First-principles data

When RuTe2 (Pa-3) is calculated with HSE06, the computed smallest direct gap is 1.02 eV.

We ran r²SCAN on Zr2Se3 (C2/m) (wavelength: 633, thickness: 10) and found that its b* value is -3, its CIELAB chroma C*_ab is 8, its solar absorptivity of a planar surface is 56 %, its T_vis (daylight, 10 nm thick film) is 63 %, its width of the hyperbolic energy window is 0.00 eV and its difference in %R between polarizations (λ = 633 nm) is 4 points.

We ran r²SCAN on stannite CuZn2GaSe4 (I-42m) and found that its computed VBM–CBM gap is 1.0 eV.

We ran spin-polarised G₀W₀@r2SCAN (with PBEsol+U's spin-orbit coupling added) on inverse spinel NiFe2O4 (Imma) (start: r²SCAN) and found that its G0W0 quasiparticle band gap including spin-orbit coupling (r2SCAN starting point) is 1.88 eV, its conduction band edge spin splitting (r2SCAN+G0W0 with SOC) is 0.76 eV and its energy of the lowest unoccupied d level above the conduction band minimum (G0W0 on r2SCAN, with SOC) is 0.00 eV.

We ran r2SCAN+U on orthorhombic Rb2VO3 (Cmcm) and found that its density is 4.39 g cm⁻³ and its formation energy with respect to competing phases is 20 meV/atom.

We ran HSE06 on rhombohedral Gd6IrO12 (R-3) and found that its computed VBM–CBM gap is 2.1 eV.

We ran vdW-DF-cx on monoclinic BaBiSb (P2_1/m) and found that its average volume per atom is 35 Å³/atom.

We ran r²SCAN on the (101) surface of Nb2Cr2C3 (C2/m) and found that its E_surf is 2.0 J m-2.

When monoclinic RbIn2As2 (C2/m) is calculated with phonons alone in PBEsol, at 300 K, the electron mean free path λ (300 K) is 8.7 nm.

When orthorhombic Mg2InSbN4 (Pmn2_1) is calculated with r²SCAN, the formation energy per atom is -0.4 eV atom⁻¹.

When monoclinic Na4GaAl2Si3O12Cl (Cc) is calculated with HSE06, the computed smallest direct gap is 6.34 eV.

We ran r²SCAN on YScSe2 (R3m) and found that its width of the hyperbolic energy window is 0.00 eV, its CIELAB chroma C*_ab is 35, its CIE 1976 lightness (L*) is 66, its a* (+ red, − green) is 11, its b* value is 34 and its minimum plasma energy over polarizations is 1.49 eV.